DFT results

HSE06 hybrid DFT predicts that a substitutional Ta impurity at the Zr site (Ta_{Zr}) (next to 2 Ni and 10 Si) in Zr₂NiSi₃ (Fmmm) (1 in 8) has a density of states within about 0.4 eV of the Fermi level of 0.215 states/eV per atom.

HSE06 hybrid DFT gives Ir₃Pt (R-3m) (remark: doubtful: it includes the strain energy of another functional's geometry) a formation energy of 0.04 eV/atom.

r2SCAN+rVV10 predicts that the (101) surface of Ti2Co2In (P4/mbm) (10.7 Å film) (remark: doubtful: it includes the strain energy of another functional's geometry) has a surface energy of 2.24 J/m2.

optB86b-vdW gives Hf₃Ti₇Ga₃Sb₃ (P-62m) a density of states within about 0.4 eV of the Fermi level of 0.785 states/eV per atom.

r2SCAN+D3(BJ) predicts that a neutral Zn vacancy in Sc4Rh2CuZn (R-3m) (32-atom cell) has a density of states within about 0.4 eV of the Fermi level of 0.618 states/eV per atom.

HSE06 hybrid DFT gives the (100) NbNiAl₂ surface (I-4m2) (3.8 Å film) (remark: doubtful: it includes the strain energy of another functional's geometry) a surface energy of 1.83 J/m2.

MACE-MPA-0 (machine-learned potential) predicts that HfZrMo (I4mm) (remark: without LO-TO splitting) has a highest zone-center phonon of 146 cm-1.

r2SCAN meta-GGA gives Se substituting for V in WV2O6 (P42/mnm) (1 in 8) a substitution energy of 7.00 eV.